Compound, Case, Functional, Remark, IIR per cell (E ⊥ surface) [km/mol]
low-cristobalite SiO₂(101) (single-silanol coverage: 4.9 nm⁻²), "band of the Si-O stretch of O bonded to Hf and Si (mixed with the Hf-O stretch of O bonded to Hf and Si; one mode per cell) at the reacting site before the step O-HfCl3* + iPrOH → O-HfCl2(OiPr)* + HCl (earlier: HfCl4 binds at O-H and loses Cl as HCl), 1.6 nm² cell", DFT-PBEsol, not checked against measurements, 350
2×1-reconstructed (100) face of silicon with each row consisting of identically oriented NH₂–Si–Si–H dimers, "band of the scissor of NH2 bonded to Si (2 modes per cell) at the reacting site after the step N-H* + SiMe3(NMe2) → N-SiMe3* + HNMe2, 1.2 nm² cell", r2SCAN+rVV10, not checked against measurements; the product may have lower forms, 9.9